First-principles data

## beryllium indium sulfide (BeIn2S4) (space group No. 227)
r²SCAN results
formation energy from the elements: -0.81 eV per atom

## PdAs2 (space group C2/c)
r²SCAN results
compression modulus: 88 GPa

## BaPdP2O7 (space group No. 15)
HSE06 results
calculated band-gap energy: 3.80 eV

## Ag2AuSn5P6 (space group Cm)
r²SCAN results
formation energy from the elements: -0.04 eV per atom

## barium oxide (Ba4O3) (space group No. 166)
r²SCAN results
London penetration depth λL in the clean limit: 98 nm
coherence length ξ of the defect-free superconductor from r2SCAN, with any correction for spin-orbit interaction: 3207 nm
electron–phonon coupling constant times mean square phonon energy (r2SCAN, including any spin–orbit correction): 129 meV²
logarithmic moment ω_log of the Eliashberg spectral function at the r2SCAN level, after any spin-orbit correction: 8.8 meV

## (111)-oriented C54 NbSi2 surface
r²SCAN results
electron work function: 4.52 eV
expt.: NbSi2 (P6222): work function 4.19 eV (298 K)

## Hf3Bi intermetallic (space group No. 82), gap: HSE06
r2SCAN, with independent particles results
thickness for OD 3 at 193 nm: 45 nm
film n at 193 nm: 1.84
film extinction coefficient at 193 nm: 2.35

## lithium magnesium ruthenium hydride (LiMg2RuH7) (space group No. 194)
r2SCAN+rVV10 results
modulus of elasticity in shear: 42 GPa
Young modulus: 102 GPa

## Cs2Pt3SnTe6 (space group R-3m)
r2SCAN+rVV10 results
magnetic moment: 0.00 μ_B/atom

## cubic LaMn7O12
PBEsol results
average phonon-limited current spin polarization: 39 %
maximum current spin polarization in any direction (electron–phonon scattering only): 39 %
magnitude of the mean phonon-limited current spin polarization: 39 %
minimum eigenvalue of the electron-phonon resistivity tensor ρe-ph at room temperature: 80.87 μΩ cm

## Cs2Li2HfO4 (space group P42/mcm)
HSE06 results
atomic volume: 19.3 Å³/atom

## magnesium manganese oxide (Mg2Mn3O8) (space group No. 166), temperature: 300
Boltzmann equation in PET-OMat, on a structure that the potential relaxed and DFT didn't results
off-diagonal fraction κOD/κL at room temperature (phonon Boltzmann transport, MLFF): 2.07 %
relative contribution of four-phonon processes to the scattering of heat-carrying modes at room temperature, from the Boltzmann transport equation with a machine-learned potential: 3.9 %
phonon mean-free-path at a normalised accumulated thermal conductivity of 0.5 at room temperature (Peierls–Boltzmann equation, ML interatomic potential): 59.0 nm
κph(300 K) along a from Boltzmann transport with a machine-learned force field: 21.91 W/m·K
lattice thermal conductivity along the b axis at room temperature from the Boltzmann transport equation with a machine-learning potential: 21.91 W/m·K
κL,c(300 K) from MLIP + phonon BTE: 13.47 W/m·K